First-principles data

1. 3C-SiC (F-43m), B on Si's site, 3C polytype, charge 0, spin 1/2, about C3v symmetry, nucleus: Si with 4 C at 1.89 Å, 4.65 Å from the atom with the most spin, mean of 3 alike: r²SCAN on HSE06 geometries (remark: the isotropic part lacks core polarization) ²⁹Si isotropic hyperfine coupling constant -2.40 MHz, anisotropic part b of the silicon-29 hyperfine interaction (where A∥ = a + 2b) -1.06 MHz
2. GeH₂(SiH₃)-H + HF (Ge-H cleavage in water, SiGe cluster model), 1 M etchant, +3 explicit H2O, direct reaction, no adduct formed: LC-ωPBE-D3(BJ)/SMD//B3LYP-D4 (remark: this method missed its lab check; the change with temperature is unreliable; ωB97M-V's barriers for Ge and SiGe are far above those from measured etch rates) decadic logarithm of the Eyring–Polanyi rate per bond in s⁻¹ at 80 °C with etchant at 1 mol dm⁻³ -10.5
3. Li2Pd3B (P4332), r2SCAN structure: r²SCAN+SOC G/A (ballistic) across (001) 0.321 ×10¹⁵ S/m², G/A (ballistic) across (110) 0.319 ×10¹⁵ S/m², G/A (ballistic) across (111) 0.321 ×10¹⁵ S/m²
4. BN (F-43m), interstitial B, in its lowest form at each charge: hybrid DFT (HSE06) (remark: not checked against measurements) minimum principal component of the elastic dipole tensor for q = 0 (positive = expansive) 20.2 eV, middle principal value of the elastic dipole tensor Pij at q = 0 (positive = expands the crystal) 29.0 eV, maximum eigenvalue of the elastic dipole tensor Pij for q = 0 (positive = expansive) 44.1 eV